Computed values

Compound & Symmetry & System & Functional & Remark & ΔE_sub [eV] \\
\hline
La5AuSn2 & Pbam, orthorhombic & Sn-site As (As_Sn), 1 in every 8 substituted & r2SCAN+SOC & doubtful: it includes the strain energy of another functional's geometry & -0.99 \\
Cd2Zn2SSe3 & Amm2 & Te substituting for Se (site 2 of 2), 1 in 12 & DFT-HSE06 & doubtful: it includes the strain energy of another functional's geometry & 0.59 \\
AISe & R-3m, rhombohedral & In-site As (As_In), 1 in every 7 substituted & WC & doubtful: it includes the strain energy of another functional's geometry & 0.79 \\
beta-gallium monosulfide & - & Ga-site Re (Re_Ga), 1 in every 16 substituted & N12 & doubtful: it includes the strain energy of another functional's geometry & 3.90 \\
RhNiP & P4/nmm, tetragonal & Ni-site Cu (Cu_Ni), 1 in every 8 substituted & PET-OMat-S (machine-learned potential) & - & 1.04 \\
Pb6STe5 & P-1 & Sb substituting for Pb (next to 1 S and 5 Te), 1 in 12 & WC & doubtful: it includes the strain energy of another functional's geometry & 1.13 \\
PdIn6 & P4/mmm, tetragonal & In-site Sn (Sn_In) (site 1 of 3), 1 in every 24 substituted & r2SCAN+SOC & doubtful: it includes the strain energy of another functional's geometry & 0.31 \\
zinc-blende lithium chloride & - & Li-site Cd (Cd_Li), 1 in every 27 substituted & r2SCAN+rVV10 & - & 3.88 \\